Computed values

* amorphous HfO2 with 6.7 OH per nm², reaction O-[C6H15Si]* + HfCl4 → O-HfCl3* + [C6H15Si]Cl at a full inhibitor layer of butyl(dimethylamino)dimethylsilane (bound by SiMe2(nBu)(NMe2) + H* → SiC6H15* + C2H7N; 2.5 per nm²), 1.19 nm² cell: ωB97M-V//r2SCAN+rVV10 (remark: not checked against measurements; one patch of a glass that a learned potential made) saddle-point energy relative to the isolated reactants 1.28 eV, barrier height measured from the adsorbed state 1.84 eV, E(adsorbed products) − E(separated reactants) -0.52 eV, ΔE<sub>rxn</sub> (separated reactants → separated products) -0.15 eV
* a-SiO<sub>2</sub> (4.1 OH/nm²), reaction O-H* + Mo(MeCp)(CO)2(NO) → O-Mo(CO)2(NO)* + MeCpH (Mo(MeCp)(CO)2(NO) = dicarbonyl(methylcyclopentadienyl)(nitrosyl)molybdenum) at a full inhibitor layer of acetic acid (bound by AcOH + OH* → C2H3O2* + H2O; 3.4 per nm²), less one molecule per cell,, 1.45 nm² slab cell, gas phase at 10 Pa: transition-state theory on HSE06-D3(BJ)//r2SCAN+rVV10 (remark: not checked against measurements; a higher saddle may lie on the way; an unconfirmed saddle; one patch of a glass that a learned potential made; the slab has a lower form; with estimated vibrations) log10(net TOF / s⁻¹) at 150 °C, without competing reactions -12.5, log10(net TOF / s⁻¹) at 250 °C, without competing reactions -10.4, log10(net TOF / s⁻¹) at 350 °C, without competing reactions -8.9
* Si(100)-(2×1), with one OH and one H on each dimer, and every OH on the same side of the row, (cyclopentadienyl)tris(dimethylamido)hafnium adsorbed, 1.18 nm² cell: transition-state theory on ωB97M-V//r2SCAN+rVV10 (remark: not checked against measurements) molecular desorption activation energy from the local Arrhenius slope at 250 °C 0.96 eV, log10(k<sub>des</sub>/s⁻¹) for molecular desorption at 150 °C 9.2, log10(k<sub>des</sub>/s⁻¹) for molecular desorption at 250 °C 11.4, log10(k<sub>des</sub>/s⁻¹) for molecular desorption at 350 °C 12.9
* bare WC(0001) with W termination, reaction HfCp(NMe2)3 → C11H22HfN3* + H* (by C-H scission; HfCp(NMe2)3 = (cyclopentadienyl)tris(dimethylamido)hafnium), 0.88 nm² supercell: r2SCAN+rVV10 (remark: this method missed its lab check on barriers; crowded by its periodic images) barrier height measured from the adsorbed state 0.56 eV, saddle-point energy relative to the isolated reactants -2.94 eV
* a-Al<sub>2</sub>O<sub>3</sub> (7.2 OH/nm²), Mo(CO)6 adsorbed on a full inhibitor layer of octylphosphonic acid (bound by OctPO3H2 → OctPO3H2*; 4.5 per nm²), 1.11 nm² supercell: rev-vdW-DF2//r2SCAN+rVV10 (remark: not checked against measurements; one patch of a glass that a learned potential made; the reference layer relaxed to a lower form; the slab has a lower form) adsorption energy of the intact molecule, negative when bound -0.43 eV
* hydroxylated m-ZrO<sub>2</sub>(-111) with 4.5 bridging OH/nm², reaction Zr(NMe2)4 → Zr(NMe2)3* + NMe2* (Zr(NMe2)4 = tetrakis(dimethylamido)zirconium) at a full inhibitor layer of butanethiol (bound by BuSH + OH* → C4H9S* + H2O; 3.0 per nm²), less one molecule per cell,, 1.33 nm² supercell: r2SCAN+rVV10 (remark: not checked against measurements; a lower path may exist; the top may be a constrained point on the way into the layer; the top of the way in, as none of the reaction's own was located) saddle-point energy relative to the isolated reactants -0.85 eV, ΔE‡ shift of the TS level by the inhibitor (inhibited − uninhibited, best site on each) 0.79 eV
* Mo native oxide, modeled as a-MoO<sub>3</sub> with 4.1 OH/nm², reaction O-H* + Ru(PhEt)(Et-chd) → O-Ru(PhEt)(Et-chd·H)* (Ru(PhEt)(Et-chd) = (1-ethyl-1,4-cyclohexadiene)(ethylbenzene)ruthenium), 1.46 nm² slab cell, gas phase at 10 Pa: transition-state theory on r2SCAN+rVV10 (remark: this method missed its lab check on sticking probabilities; a lower path may exist; an upper limit; from a constrained structure, not a true saddle; one patch of a glass that a learned potential made; the product can fall back, so it assumes a further step that takes 1 s; with estimated vibrations) log10(net TOF / s⁻¹) at 150 °C, without competing reactions -11.6, log10(net TOF / s⁻¹) at 250 °C, without competing reactions -7.0, log10(net TOF / s⁻¹) at 350 °C, without competing reactions -4.9, log10(net TOF / s⁻¹) at 450 °C, without competing reactions -4.5
* ruthenium (0001) surface with an ordered (2×2) oxygen adlayer in hcp hollows at 1/4 monolayer coverage, reaction MoCl5 → MoCl4* + Cl* at a full inhibitor layer of (dimethylamino)trimethylsilane (bound by SiMe3(NMe2) → SiC3H9* + C2H6N*; 1.1 per nm²), 1.76 nm² supercell: optB88-vdW//r2SCAN+rVV10 (remark: not checked against measurements; the inhibitors move aside, over an unknown barrier) saddle-point energy relative to the isolated reactants -3.15 eV, barrier height measured from the adsorbed state 0.40 eV, ΔE‡ shift of the TS level by the inhibitor (inhibited − uninhibited, best site on each) 0.34 eV, E(adsorbed products) − E(separated reactants) -3.89 eV
* hydroxylated wurtzite ZnO(0001) (5.6 bridging OH/nm²), bis(ethylcyclopentadienyl)ruthenium adsorbed on a full inhibitor layer of (dimethylamino)trimethylsilane (bound by SiMe3(NMe2) + H* → SiC3H9* + C2H7N; 2.8 per nm²), less one molecule per cell,, 1.44 nm² supercell: rev-vdW-DF2//r2SCAN+rVV10 (remark: not checked against measurements; the polar slab has an unscreened field) adsorption energy of the intact molecule, negative when bound -0.84 eV
* bare cubic-phase TaN(100) with a distortion, HfCl4 adsorbed on a full inhibitor layer of 3-hexyne (bound by hexyne → C6H9* + ½ H2; 3.2 per nm²), less one molecule per cell,, 1.54 nm² supercell: transition-state theory on rev-vdW-DF2//r2SCAN+rVV10 (remark: not checked against measurements; it binds more strongly between the inhibitors; its electronic state is in doubt; the ideal slab's distortion is peculiar to this cell; with estimated vibrations) molecular desorption activation energy from the local Arrhenius slope at 250 °C 0.83 eV, log10(k<sub>des</sub>/s⁻¹) for molecular desorption at 150 °C 8.0, log10(k<sub>des</sub>/s⁻¹) for molecular desorption at 250 °C 9.9, log10(k<sub>des</sub>/s⁻¹) for molecular desorption at 350 °C 11.2
* non-crystalline RuO<sub>2</sub> skin on Ru(0001) carrying 3.8 OH groups per nm² (native oxide of ruthenium, modelled), bis(cyclopentadienyl)ruthenium adsorbed, 1.57 nm² supercell: RPBE//r2SCAN+rVV10 (remark: not checked against measurements; its electronic state is in doubt; one patch of a glass that a learned potential made) adsorption energy of the intact molecule, negative when bound 0.41 eV
* bare W(110), tris(tert-butoxy)(hydroxy)silane adsorbed on a full inhibitor layer of (dimethylamino)trimethylsilane (bound by SiMe3(NMe2) → SiC5H14N* + ½ H2; 2.0 per nm²), less one molecule per cell,, 1.48 nm² cell: transition-state theory on r2SCAN+rVV10 (remark: not checked against measurements; with estimated vibrations) molecular desorption activation energy from the local Arrhenius slope at 250 °C 1.31 eV, lg(A/s⁻¹) for desorption of the undissociated molecule, T = 250 °C 19.7, log10(k<sub>des</sub>/s⁻¹) for molecular desorption at 150 °C 4.1, log10(k<sub>des</sub>/s⁻¹) for molecular desorption at 250 °C 7.1, log10(k<sub>des</sub>/s⁻¹) for molecular desorption at 350 °C 9.1